DFT results

Crystal	Space group	System	Functional	Remark	Result
BaPdO3	C2/m	(010) surface, 5.6 Å film	r2SCAN+D3(BJ)	-	ionization potential 4.8 eV
Cs2Rb2RhO4	Cm	-	vdW-DF-cx	-	maximum site-projected spin moment 1.491 μ_B; mixing energy relative to Cs₄RhO₄ and Rb₄RhO₄ in the C2/m structure 6.811 meV per atom
VMoS₃Se	-	iodine-on-sulfur substitution (site 2 of 3) in a sheet, dopant: I, 8.33%	DFT-HSE06	-	density of states N(E) averaged over approximately E_F ± 0.4 eV 0.267 states/eV per atom
GaMo₂C MAX phase	P6₃/mmc, #194	-	DFT (LDA)	-	density of states N(E) averaged over approximately E_F ± 0.4 eV 0.581 states/eV per atom
In₂Sc₂KCs₃O₈	C2/m, #12	-	DFT-PBEsol	-	volume 16 Å³/atom
AlIn₃As₄	Amm2, #38	lead-on-indium substitution (site 1 of 2), 1-in-12 replacement	DFT-HSE06	doubtful: it includes the strain energy of another functional's geometry	energy of substitution 1.5 eV
CsAsH	C2/m, #12	neutral hydrogen monovacancy, 54-atom cell, μ_i = μ_i(pure element)	r2SCAN+D3(BJ)	-	formation enthalpy 0.5 eV
GaAgSTe	I2₁2₁2₁, #24	selenium-on-tellurium substitution, 1-in-8 replacement	DFT (LDA)	doubtful: it includes the strain energy of another functional's geometry	energy of substitution -0.5 eV
WTaSSe₃	P3m1, #156	scandium-on-tungsten substitution (next to 6 Se), 1-in-6 replacement	DFT-r2SCAN	doubtful: it includes the strain energy of another functional's geometry	energy of substitution -1.0 eV
GeCu₂O₄	C2/c, #15	chromium-on-germanium substitution, 1-in-4 replacement	MS2	doubtful: it includes the strain energy of another functional's geometry	energy of substitution -0.7 eV
Fe₂CaBa₃O₉	P-3m1, #164	neutral iron monovacancy, 30-atom cell, μ_i = μ_i(pure element)	DFT-PBEsol	-	formation enthalpy 9.9 eV
Ir3CuZn4	I4/mmm	(100) surface, 8.4 Å film	DFT-HSE06	-	theoretical band gap 0.0 eV
SnTiSe₄	C2/m, #12	2D slab, 1L	HSE06+D3(BJ)	doubtful: it includes the strain energy of another functional's geometry	formation energy -0.6 eV atom⁻¹
Sr₄Ba₅	I4/mmm, #139	neutral strontium-on-barium antisite (next to 4 Ba and 4 Sr), 27-atom supercell, Ba-rich conditions	DFT-HSE06	doubtful: it includes the strain energy of another functional's geometry	formation enthalpy 0.0 eV
MgCa₅Te₅S	Cm, #8	-	SevenNet-l3i5 (machine-learned potential)	-	bulk modulus K 36 GPa
OsOBr2	Immm	-	rev-vdW-DF2	-	volume 21 Å³/atom